Computed values

compound; space group; theory; magnetic moment [μB per atom]
PdPt3S4; Pmmm; r2SCAN; 0.00
Na2TiGeO5; P4/nmm; r2SCAN; 0.00
CaY2Al2; Pmmn; r2SCAN; 0.04
In2AsSeI; P3m1; r2SCAN+rVV10; 0.00